Calculated properties

Compound & Space group & Functional & Remark & Volume [Å³/atom] \\
\hline
FeCuO & #129 & rVV10 & not the ground state & 11.0 \\
Sc$_{2}$AsSb & #123 & r²SCAN & - & 23.0 \\
Mg3Y3PtAgAl & P-6 & PBEsol & - & 22.3 \\
Sr2Sc2Ag2Te3Se3 & Amm2 & r²SCAN & - & 26.9 \\
Sc$_{2}$CoSiGe & #12 & r2SCAN+rVV10 & - & 16.2 \\
TiNbMoAl & #99 & r²SCAN & - & 16.4 \\
CoNiInSb & #51 & r2SCAN+rVV10 & - & 17.0 \\
K3Au3As2 & R-3m & r²SCAN & - & 27.7 \\
Y4BiTe2S & Imma & r²SCAN & - & 28.1 \\
CaCuAs & #109 & PBEsol & - & 19.6 \\
Cd3S2Se & Cc & HSE06 & - & 26.7 \\
SrCuFe$_{2}$F$_{8}$ & #65 & PBEsol & - & 13.5 \\